Calculated properties

compound & symmetry & system & method & remark & result \\
\hline
non-crystalline InGaZnO$_{4}$ & - & O atom (bonded to 2 In and 1 Ga at 1.85 to 2.13 Å), quenched structure 5, no defects & r2SCAN & such values missed their lab check; a learned potential made the glass & ¹⁷O quadrupole coupling constant (C_Q) 5.09 MHz; EFG tensor asymmetry 0.45 \\
amorphous GaZnO_x (Ga/Zn = 1/1) & - & Zn atom (neighbours O at 1.94, 2.00, 2.02 and 2.03 Å; nearest metal Zn at 2.78 Å; 4.99 Å from the defect) at an O vacancy holding one H (charge 0; as H on metal; the missing O was bonded to 1 Ga and 3 Zn; nearest metals Ga at 1.9 Å, Zn at 2.4 Å, Zn at 2.6 Å, Ga at 2.8 Å and Zn at 2.9 Å) & HSE06 on r2SCAN geometries & not checked against measurements; a learned potential made the glass; the isotropic part lacks core polarization; this form is never the stable one in HSE06 & contact hyperfine coupling to the Zn-67 nucleus -3.7 MHz; principal ⁶⁷Zn HFCC (smallest in magnitude) 0.0 MHz; principal ⁶⁷Zn hyperfine coupling constant of intermediate magnitude -4.5 MHz; zinc-67 principal hyperfine parameter A of largest magnitude -6.5 MHz \\
Σ11 (113)[1-10] symmetric tilt grain boundary in bcc Mo & - & - & LAK + Landauer transport & the same calculation in r2SCAN missed its lab check & Sharvin-corrected specific resistance 0.909 fΩ m²; average probability of electron reflection 51.7 %; Landauer conductance per unit cross-sectional area 0.5685 ×10¹⁵ S/m² \\
zinc-blende AlP & F$\bar{4}$3m & Si$_{\mathrm{P}}$ defect, N$_{defect}$ = 1e20 cm^-3, charge state -1, free-carrier scattering omitted & HSE06 (partly with r2SCAN force constants) + T-matrix and Boltzmann transport & the same calculation in r2SCAN missed its lab check on dopants that give free carriers; the defect's scattering is probably a little low; the change in the bonds probably reaches beyond the atoms calculated & reduction in lattice thermal conductivity at 300 K 14 %; increase in inverse thermal conductivity at 300 K 1.6 m K/kW \\
SiF adsorbed on Si-terminated CoSi2(111) & - & - & RPBE//rev-vdW-DF2 & the same calculation in rev-vdW-DF2 missed its lab check & formation energy E$_{f}$ with respect to gaseous HF, SiH$_{4}$ and H$_{2}$ -1.50 eV \\
NbP & I4$_{1}$md & isolated [100] nanowire with a diameter of 0.99 nm, made, 16 atoms per unit cell, composition Nb$_{8}$P$_{8}$ & PBEsol on rescaled r2SCAN geometries & this method missed its lab check on elements' work functions & work function 4.39 eV \\
Si & - & As$_{\mathrm{Si}}$-Cl$_{\mathrm{i}}$ pair, global-minimum configuration found for each charge state & r2SCAN & - & relaxation volume of the defect with charge 0 21.7 Å3; lower bound over defect orientations of the formation energy change per unit tensile biaxial strain in the (001) plane, defect charge 0 -180 meV/%; largest (most positive or least negative) strain derivative of the formation energy among defect orientations, (001) biaxial tension, q = 0 -159 meV/%; dE_f/dε for uniaxial stress ∥ [110] (ε > 0 in tension, q = 0, min. over orientations) -185 meV/%; strain derivative of the defect formation energy for uniaxial stress along [110] (tensile strain positive), charge state 0, maximum over defect orientations 17 meV/% \\
bare NiAl(110) & - & Cl atom (in Cl3Si; bonded to Si, and to Al of the surface) of reacted SiCl4 (split into Cl3Si (on Al and Ni) and Cl (on Al and Ni)), coverage 1.08 per nm² & RPBE ΔSCF on r2SCAN+rVV10 geometries & its lab check passed, but had no case like this; other products may be lower & Cl 2p3/2 core-electron binding energy (CEBE) from E$_{F}$ on a scale anchored to one measured line 199.19 eV \\
S substituting for Si at the coincidence interface of tetragonal MoSi2(110) with N-terminated wurtzite AlN(000-1) & - & one solute atom per 0.71 nm², with AlN strained -2.8% and -3.1% to fit a 4:9 surface-cell match at 0.1° rotation & r2SCAN & not checked against measurements; an idealized interface, with no sites tried inside the AlN & ΔE$_{seg}$ for the lowest-energy segregation site, bulk MoSi$_{2}$ substitutional reference (negative = attractive) -1.43 eV \\
gas-phase cleavage of IrI(CO)3⁺ into IrI(CO)2 and CO with charge retention on CO & - & - & ωB97M-V//ωB97X-D3(BJ) & not checked against measurements & reaction energy for dissociation at 0 K 7.25 eV \\
regular In-O bond near the a-SiO$_{2}$/a-InGaZnO$_{4}$ interface & - & 1.8 Å into the amorphous InGaZnO4 from interface 1, total charge 0, reaction: among the atoms of In-O + HF, a step that breaks In-O, In-O, Zn-O, Zn-F, Zn-O and O-H and forms In-O, In-F, Zn-O, Zn-O and O-H & HISS & one path at one site in one model; may include a change elsewhere in the stack; not checked against measurements & reaction energy (negative = exothermic) -0.19 eV \\
beta-Ga$_{2}$O$_{3}$ & C2/m & N$_{\mathrm{O}}$ defect, threefold-coordinated O site with two tetrahedral Ga neighbors, -1 charge state, free-carrier scattering neglected, defect concentration 1×10²⁰ cm⁻³, directionally averaged & r2SCAN + T-matrix and Boltzmann transport & this method missed its lab check on dopants that give free carriers; the defect's scattering is probably a little low & phonon thermal conductivity k$_{ph}$ at 300 K for a Casimir length of 20 nm 5.94 W m⁻¹ K⁻¹; phonon thermal conductivity k$_{ph}$ at 300 K for a Casimir length of 100 nm 9.79 W m⁻¹ K⁻¹; phonon thermal conductivity k$_{ph}$ at 300 K for a Casimir length of 1000 nm 14.9 W m⁻¹ K⁻¹ \\